Computed values

Task: estimate the LDA on r2SCAN+rVV10 geometries result for a free-standing (001) slab of polar orthorhombic (Pca21) ZrO2 with 6 cation layers (polar axis c, with 1 × (O added as a peroxide) on each face per 27 Å² cell, faces named by its polarization as cut) (remark: not checked against measurements; the film left that phase as it relaxed, and what it became depends on the search).
Answer: E_vac(P+ face) − E_vac(P− face) 0.00 eV

Task: estimate the PBEsol on r2SCAN+rVV10 geometries result for a free-standing (111) slab of polar orthorhombic (Pca21) Hf0.5Zr0.5O2 with 5 cation layers (polar axis c, Hf and Zr in alternate planes, with 4 × (O replaced by 2 F) on each face per 45 Å² cell) (remark: not checked against measurements).
Answer: E_vac(P+ face) − E_vac(P− face) -0.46 eV

Q: What does PBEsol on r2SCAN+rVV10 geometries give for a free-standing (0001) film of 6 cation layers cut from wurtzite (P63mc) ZnO (2×2 cell, with 4 × (OH⁻ added on the positive face and H⁺ added on the negative face) per 36 Å² cell) (remark: not checked against measurements; unsure, as the film's gap is nearly or fully closed in r2SCAN+rVV10; without spin, though a triplet is lower in r2SCAN+rVV10; some molecules are loosely bound and turn easily; sensitive to the arrangement of H)?
A: The E_vac(P+ face) − E_vac(P− face) is -0.17 eV.

Task: estimate the PBEsol on r2SCAN+rVV10 geometries result for a free-standing (011) film of 8 cation layers cut from polar orthorhombic (Pca21) HfO2 (polar axis c, with 1 × (3 O replaced by 2 N) on each face per 37 Å² cell) (remark: not checked against measurements).
Answer: E_vac(P+ face) − E_vac(P− face) -0.62 eV